{"compound": "Sr dissolved interstitially in a-SiCN:H with 39% H", "system": "q = +2, average of the lowest-energy sites of the cells", "method": "r2SCAN", "remark": "this method missed its lab check; the glass is a bond-switching model", "minimum interatomic distance to Sr [Å]": 2.49}